First-principles data

| formula | system | functional | result |
|---|---|---|---|
| TS of H$_{3}$O⁺-assisted aqueous acid hydrolysis of the Zr–O bond in the Zr(OH)$_{3}$–OZr(OH)$_{3}$ cluster model of ZrO$_{2}$ | 4 further explicit waters, etchant at 1 mol/L, hydrolysis; at this point: Zr-O breaks | B3LYP-D4/C-PCM | d(Zr–O) for the bond to the leaving group 3.095 Å; abs(ν$_{imag}$) 127 cm-1 |
| fifth transition state in the aqueous cleavage of the Zr-O bond of Zr(OH)2F-OZr(OH)3 (a cluster model of ZrO2) by H2O2 (keeping its O-O bond) | 3 further explicit waters, etchant at 1 mol/L, a path on which the metal first binds the new group; at this point: Zr-O breaks | B3LYP-D4/C-PCM | d(Zr–O) for the bond to the leaving group 3.253 Å; abs(ν$_{imag}$) 74 cm-1 |
| gas-phase conversion of Zr(CH$_{3}$O)$_{3}$Cl to Zr(CH$_{3}$O)$_{4}$ via protonolysis by CH$_{3}$OH with release of HCl | - | ωB97X-D3(BJ) | Zr-O distance (new bond, first product) 1.93 Å; Zr-O Mayer BO (bond formed, product 1) 0.85; Hirshfeld charge of Zr in the first product 0.87 e; H-Cl bond length in the second product (bond formed by the reaction) 1.28 Å; Mayer bond order of the new H-Cl bond in the second product 0.99 |
| transition state 2 of the aqueous-phase Zr(OH)$_{3}$-OZr(OH)$_{3}$ + HF reaction (Zr–O scission, cluster model of ZrO$_{2}$) | 2 further explicit waters, etchant at 1 mol/L, a path on which the metal first binds the new group; at this point: H transfer | B3LYP-D4/C-PCM | d(Zr–O) for the bond to the leaving group 2.178 Å; abs(ν$_{imag}$) 1225 cm-1 |